DFT results

crystal  system  theory  remark  segregation energy at the most stable site, relative to a substitutional site in bulk Cu (negative = favorable segregation) [eV]
S at the Σ7 (111) twist grain boundary in fcc Cu  one solute atom per 1.16 nm²  r²SCAN  this method missed its lab check  -0.53